Calculated properties

crystal; space group; method; remark; result; experimental value
SnS, doped with 10^20.4 cm⁻³ Na, grown at 700 °C with anion share 1 and 10^−2.5 bar of hydrogen, annealed at 275 °C; -; VASP (PBEsol with hybrid band edges); hydrogen from H2 or its compound with the anion, whichever gives it the lower chemical potential; "base-10 logarithm of the hole concentration per cm³ 20.40; log₁₀(compensating charge density/cm⁻³) 16.71; log₁₀ solid solubility (cm⁻³) 20.55; supersaturation Δμ -0.0846 eV"; -
4H-silicon carbide; -; HSE06; -; calculated band gap E_g 3.14 eV; band gap 3.26 eV (4H, 300 K)
SrNpN₂; R-3m; r2SCAN; -; "maximum local moment m_max 2.71 μB; magnetization 0.53 T; absolute value of the spin polarization at E_F 100 %; energy change from FM to the most stable non-FM ordering 6 meV per magnetic atom"; -
SrIr3B2; P6/mmm; r2SCAN; -; formation energy -0.58 eV/atom; -
Cs2Mg2W3O12; P213; r²SCAN+U, scaled to measurement; -; Mn²⁺ emission energy (r2SCAN+U) 1.75 eV; -
Ga₁₆In₂₀N₃₆:Hg (400 nm thick, background doping 1e18 cm⁻³); -; VASP (PBE+U); -; "trap energy measured from the top of the valence band 0.6714 eV; log10 SRH carrier lifetime -9.27 s; V_OC 1.05 V"; -
ordered Ta₀.₅Nb₀.₅C; P6₃/mmc; r2SCAN; -; mean atomic volume 11.2 Å^3/atom; -
ScCu2GeSi; P4/nmm; r2SCAN; -; "density ρ 6.02 g/cm³; decomposition energy ΔE_d (compound minus competing phases) 30 meV per atom; cohesive energy E_c 4.54 eV/atom; density of states at the Fermi level 0.20 per eV per atom"; -
NbIrPt (013) surface; Imm2; r2SCAN; -; E_surf 2.23 J m-2; -
SmCo2B2; I4/mmm; r2SCAN; -; mean atomic volume 12.3 Å^3/atom; -
KLaSnO₄; P-42₁m; r2SCAN; -; magnetization M 0.00 Bohr magnetons per atom; -
CdAu₂I₄; I4₁/a; r²SCAN+rVV10; -; "density ρ 6.53 g/cm³; decomposition energy ΔE_d (compound minus competing phases) 38 meV per atom; cohesive energy E_c 2.40 eV/atom"; -
BaSc2Te4; Pnma; HSE06; -; calculated smallest direct gap 1.04 eV; -
CaRhF₅; C2/c; r2SCAN; -; magnetization M 0.00 Bohr magnetons per atom; -
Cu2(acetylenedicarboxylate)(fumarate)(dabco); -; our DFT code (PBE-D4); -; "E_b(CF₄) 18.6 kJ/mol; E_b(NF₃) 17.2 kJ/mol; largest pore cavity diameter d_LCD 6.64 angstrom; diameter of the largest sphere that can pass through the pores 5.4 angstrom"; -
Bi₉Zn₂Br₉; P321; r2SCAN; -; mean atomic volume 40.5 Å^3/atom; -